DFT results

Compound	Space group	Theory	Mean distance from the Cd site to its first shell of neighbours [Å]
monoclinic Cd₅ZnS₅Te	#8	r²SCAN	2.759